Simulation summary

Within HSE12s, HfTaN2 (P-3m1) is found to have an electronic density of states near the Fermi level (within about 0.2 eV) of 0.338 states/eV per atom and an avg. Fermi velocity v_F of 5.767 10⁵ m/s.
The (110) surface of Fe-Co compound Fe₅Co₄ (I4/mmm, no. 139) (17.8 Å slab) was studied in r²SCAN, where its total magnetic moment per atom equals 2.40 Bohr magnetons per atom.
The (100) surface of titanium molybdenum carbide (Ti₃MoC₄) (I4/mmm, no. 139) (10.7 Å slab) was studied in r²SCAN, where its surface energy per unit area equals 1.56 J/m2.
The (110) surface of zirconium niobium oxide (ZrNbO₄) (I4₁md, no. 109) (4.8 Å slab) was studied in PBEsol+DMFT, where its largest long-lived d-shell local moment in the paramagnetic state equals 0.565 μB, its largest instantaneous d-shell magnetic moment equals 1.474 μB and its mass enhancement factor equals 2.357.
A two-dimensional (2D) nanosheet of Ni₂TeSe₃ (R-3m, no. 166) (1-layer) was studied in rVV10 (remark: doubtful), where its electronic density of states near the Fermi level (within about 0.2 eV) equals 0.576 states/eV per atom.
Within HSE06, the (10-10) surface of Cr-Rh compound CrRh₅ (P-62m, no. 189) (8.0 Å slab) is found to have a WF of 4.28 eV.
A neutral Cu antisite on the P site in strontium copper phosphide (SrCuP) (P-6m2, no. 187) (supercell size: 24 atoms) was studied in PBEsol, where its electronic density of states near the Fermi level (within about 0.4 eV) equals 0.355 states/eV per atom.
The (110) surface of Y-Zn-Al compound Y₂ZnAl (P4/mmm, no. 123) (10.0 Å slab) was studied in PBEsol, where its WF equals 3.57 eV.